Calculated properties

- beta-LiVAsO5: PBE+U magnetic moment 0.1 μ_B/atom
- κ-Fe3AlC: GGA-PBEsol magnetic moment 0.6 μ_B/atom
- TiAl3N4 [Pm-3m], on the lattice of TiGa3N4: GGA-PBEsol magnetic moment 0.0 μ_B/atom
- TaNb2Co3 [P4/mmm], spins ferromagnetic: GGA-PBEsol magnetic moment 0.8 μ_B/atom
- HfTaTi2O8 [Pmmm], +1% biaxial strain in the (001) plane, other dimensions held: GGA-PBEsol magnetic moment 0.1 μ_B/atom
- SrCaRu2O6 [P4/mmm]: vdW-DF-cx magnetic moment 0.3 μ_B/atom
- perovskite potassium cobalt fluoride, on the lattice of KCrF3: GGA-PBE magnetic moment 0.6 μ_B/atom
- NbMoCo6 [P-6m2]: LDA (VWN) magnetic moment 0.0 μ_B/atom
- NaAlCrO4 [P2_13]: r2SCAN meta-GGA magnetic moment 0.3 μ_B/atom
- Co3Pd5Ni2 [P3m1], +3% uniaxial strain along [11-20], other dimensions held: GGA-PBE magnetic moment 0.8 μ_B/atom
- TaVO5 [Pnma]: PBE+U magnetic moment 0.0 μ_B/atom
- VNiSi [F-43m], +3.38% shear strain between [001] and [110]: GGA-PBEsol magnetic moment 0.3 μ_B/atom